We ran r2SCAN + spin-orbit coupling on BaAcPSe (R3m, rhombohedral) and found that its r2SCAN-calculated gap including spin-orbit effects is 1.21 eV.

We ran r2SCAN on Sr2Pt4Ga3Al (P-4m2, tetragonal) and found that its total DOS at the Fermi energy calculated with SOC is 0.50 per eV per atom.